| formula | space group | system | method | remark | result |
|---|---|---|---|---|---|
| an isolated pair of neutral Ne and Sn atoms | - | lowest electronic state found, relative to the separate atoms | scalar-relativistic PBE0 | not checked against measurements | interaction energy (1.8 Å apart) 2.662 eV; interaction energy (2 Å apart) 1.219 eV; interaction energy (2.2 Å apart) 0.558 eV; interaction energy (2.4 Å apart) 0.248 eV; interaction energy (2.6 Å apart) 0.102 eV; interaction energy (2.8 Å apart) 0.035 eV |
| AuLa | Pnma | r2SCAN structure, axes b < c < a | hybrid DFT (HSE06) | - | ballistic conductance per area (across the (111) plane) 0.274 ×10¹⁵ S/m² |